{"compound": "ordered Zn0.5Hg0.5S", "space_group": "Pmn21, no. 31", "system": "-0.75% biaxial strain in the (001) plane", "method": "hybrid DFT (HSE06)", "longest Zn bond length in the first coordination shell [angstrom]": 2.451}
{"compound": "strontium zinc oxide (SrZnO2)", "space_group": "Pnma, no. 62", "system": "at 8 GPa", "method": "hybrid DFT (HSE06)", "longest Zn bond length in the first coordination shell [angstrom]": 2.048, "dilatation ΔV/V [%]": -7.309}